DFT results

## aqueous-phase Si–H scission of SiH3-H by the NH2O⁻ ion, associative attack at 1 molar etchant, with 3 more water molecules included explicitly
ωB97M-V/C-PCM//B3LYP-D4 results
remark: this method missed its lab check
Gibbs energy of the reactant complex relative to the separated reactants (25 °C): 27.4 kJ/mol
Gibbs energy of the first transition state relative to the separated reactants (Si-O forms and H transfer, 25 °C): 36.1 kJ/mol
Gibbs energy of the intermediate relative to the separated reactants (adduct, 25 °C): 2.1 kJ/mol
Gibbs energy of the second transition state relative to the separated reactants (Si-H breaks and H transfer, 25 °C): 62.4 kJ/mol
Gibbs energy of the product complex relative to the separated reactants (25 °C): -72.5 kJ/mol

## HfO2 (Pca21), La on Hf's site next to La on Hf's site, charge -1, spin 1/2, about C1 symmetry, nucleus: Hf with 7 O at 2.03 to 2.23 Å, 2.23 Å from the atom with the most spin
HSE06 results
remark: this charge is never the stable one; the defect's images may have set the spin's place; the electron may be partly the host's own; the isotropic part lacks core polarization
principal ¹⁷⁷Hf hyperfine value (smallest in size): -8.01 MHz
principal ¹⁷⁷Hf hyperfine value (middle in size): -8.64 MHz
principal ¹⁷⁷Hf hyperfine value (largest in size): -9.04 MHz

## α-cristobalite SiO2(101) surface with 4.9 single silanol groups/nm², reaction O-Zr(MeCp)2(OMe)* + H2O → O-Zr(MeCp)2(OH)* + MeOH (co-reactant's ligand exchange; following O-H* + Zr(MeCp)2Me(OMe) → O-Zr(MeCp)2(OMe)* + CH4; the grafted Zr is bonded to one O of the surface), periodic cell with a 1.63 nm² cross section
r²SCAN+rVV10 results
remark: not checked against measurements
adsorption energy before reaction (negative if bound): -0.52 eV
reaction energy (from the separated reactants to the separated products): 0.03 eV
reaction energy (from the separated reactants to the separated products, at the best site found): -0.05 eV
reaction energy (from the separated reactants to the adsorbed products, before desorption): -0.43 eV
desorption energy of the gaseous product: 0.47 eV

## TaN(100) (cubic, clean, distorted), surface Ta atom (bonded to 5 N, and to O and C of the adsorbate; 0.6 Å below the adsorbate-free surface's top heavy atom; one of 2 alike) beside intact adsorbed W(CO)6, adsorbed at an areal density of 0.65/nm²
r²SCAN+rVV10 results
remark: the thin slab distorts; the surface is metastable, as it has a lower form; a lower magnetic state wasn't used
shortest bond length Ta-N: 2.20 Å
longest bond length Ta-N: 2.27 Å
bond length Ta-O (to the adsorbate): 2.11 Å
bond length Ta-C (to the adsorbate): 2.47 Å

## sapphire (Al2O3), Y_Al–Hf_Al center, charge 0, spin 1/2, about C3 symmetry, nucleus: O with 4 Al at 1.86 to 1.99 Å, 3.42 Å from the atom with the most spin, mean of 3 alike
PBEsol on HSE06 geometries results
isotropic ¹⁷O hyperfine coupling a: -4.07 MHz
axial ¹⁷O hyperfine coupling b (A∥ = a + 2b): -0.42 MHz
quadrupole coupling eQVzz/h of ¹⁷O: 2.09 MHz
net spin on the atom (in its Voronoi cell): 0.008 electrons

## amorphous phase of In-Ga-Zn-O with 3:2:1 cation stoichiometry, Ga atom (bonded to 4 O; 2.57 Å from the defect) at interstitial H (charge -1; as a hydroxyl; nearest metals Ga at 2.6 Å, Ga at 2.6 Å, In at 2.6 Å, Ga at 2.6 Å and In at 2.7 Å)
r²SCAN results
remark: such values missed their lab check; a learned potential made the glass; it may ionize in a larger cell; metals trap two of the electrons, and in HSE06 such forms are almost never as stable as charge +1
quadrupole coupling C_Q of ⁷¹Ga: 13.4 MHz
field-gradient asymmetry η: 0.65

## bare Si(001)-(2×1) surface with rebonded SB steps, reaction Si3H8(g) → SiH(SiH3)2* + H* (dissociative adsorption) at two neighbouring rebonded atoms at a step's foot (bare Si and bare Si), 4.73 nm² slab cell
HSE06-D3(BJ)//r²SCAN+rVV10 results
remark: r2SCAN+rVV10 missed its lab check on barriers; a structure isn't fully relaxed; other bonds change too; the steps were kept buckled, though a level form with spins is lower in some methods
reverse barrier (largest rise from a minimum to a saddle): 2.15 eV

## HCl-dosed hydroxylated m-ZrO2(001), 7.5 bridging OH/nm² before dosing and 3.7 HCl/nm² adsorbed, lateral cell area of 1.07 nm²
r²SCAN+rVV10 results
mean Bader charge (added Cl bonded to 1 Zr): -0.72 e
mean Cl-Zr bond length (added Cl bonded to 1 Zr): 2.593 Å